Within DFT-LDA, WNbS4 [P2/m, #10] (remark: doubtful: it includes the strain energy of another functional's geometry) is found to have an alloy formation enthalpy from the R-3m parent compounds NbS2 and WS2 of 0.938 meV atom⁻¹.